Simulation summary

Within DFT-LDA, a freestanding sheet of PtSnS3Se in Pm (1L) (remark: doubtful) is found to have an ionization energy of 6.32 eV. Within HSEsol, the (010) facet of Sb2SSeTe in P21/m (6.1 Å slab) (remark: doubtful: the cell's symmetry or starting geometry may have kept it from a lower structure) is found to have a calculated energy band gap of 0.24 eV.